First-principles data

Bis(ethylcyclopentadienyl)ruthenium adsorbed on a full inhibitor layer of acetylacetone (enol) (bound by Hacac + OH* → C5H7O2* + H2O; 3.0 per nm²), less one molecule per cell, on hydroxylated monoclinic ZrO2(-111), with 4.5 bridging OH per nm² (1.33 nm² cell) was studied in transition-state theory on HSE06-D3(BJ)//r²SCAN+rVV10 (remark: not checked against measurements; the reference layer relaxed to a lower form; with estimated vibrations), where its Arrhenius activation energy of molecular desorption (250 °C) equals 1.02 eV, its log10 of the rate constant of molecular desorption in s⁻¹ (150 °C) equals 6.0, its log10 of the rate constant of molecular desorption in s⁻¹ (250 °C) equals 8.4 and its log10 of the rate constant of molecular desorption in s⁻¹ (350 °C) equals 10.0.

the gas-phase dissociative electron attachment e⁻ + Ti(OH) → Ti + OH⁻ was studied in PBE0-D3(BJ)//ωB97X-D3(BJ) (remark: not checked against measurements; a ground state's spin is unsure), where its thermochemical threshold energy at 0 K equals 3.12 eV.

Within HSE06, Cu on Ga's site with added H near the interface of amorphous Al2O3 on amorphous InGaZnO4 (1.9 Å into the amorphous InGaZnO4 from interface 1) (remark: one site in one model; includes a wider rearrangement of the stack; its depth differs with its charge; not checked against measurements) is found to have a binding energy (positive if bound) relative to a free H atom (charge +2 before and after) of 3.83 eV, a binding energy (positive if bound) relative to a free H atom (charge +1 before and after) of 4.32 eV and a binding energy (positive if bound) relative to a free H atom (Fermi level at the VBM of amorphous InGaZnO4) of 4.87 eV.

N_i in monoclinic hafnium(IV) oxide (net magnetization 1 μB (q = -2), 0 μB (q = -3)) was studied in HISS (remark: one charge is never the lowest (negative U); the same atoms are lower as another defect; the carrier changes its orbital on the way; the host also self-traps holes; such barriers missed their lab check, and real ones can be far lower), where its Marcus capture barrier (hole capture at charge -3) equals 0.40 eV.